{"formula": "Bi0.5Ca1.5Ru2O7", "sg": "Fd-3m, #227", "case": "random solid solution", "xc": "r²SCAN", "mean sizes of spin moments in atomic spheres (Ru) [μB]": 1.26}
{"formula": "Gd3Bi0.5Sb0.5O3", "sg": "C2/m, #12", "case": "random solid solution", "xc": "r²SCAN", "mean sizes of spin moments in atomic spheres (Gd) [μB]": 6.84}
{"formula": "Mg0.375Cu0.625WO4", "sg": "P2/c", "case": "random alloy", "xc": "r²SCAN", "remark": "The cell didn't keep the structure that is given, since it was strained by 5%, so its values are those of a distorted form", "mean sizes of spin moments in atomic spheres (Cu) [μB]": 0.69}
{"formula": "Ti0.5Sc0.5Te", "sg": "P63/mmc, #194", "case": "random solid solution", "xc": "r2SCAN+rVV10", "mean sizes of spin moments in atomic spheres (Ti) [μB]": 1.41}
{"formula": "Ca0.8La0.2Mg2Ni9", "sg": "R-3m, #166", "case": "random solid solution", "xc": "r²SCAN", "mean sizes of spin moments in atomic spheres (La) [μB]": 0.07, "mean sizes of spin moments in atomic spheres (Ni) [μB]": 0.48}
{"formula": "YP0.5Cr0.5O4", "sg": "I4122, #98", "case": "random solid solution", "xc": "r2SCAN+U", "mean sizes of spin moments in atomic spheres (Cr) [μB]": 0.78}
{"formula": "Cu2Zn0.75Co0.25GeS4", "sg": "I-42m", "case": "random alloy", "xc": "r²SCAN", "mean sizes of spin moments in atomic spheres (Co) [μB]": 2.25}
{"formula": "La0.75Gd1.25O3", "sg": "Ia-3", "case": "random alloy", "xc": "r²SCAN", "mean sizes of spin moments in atomic spheres (Gd) [μB]": 6.86}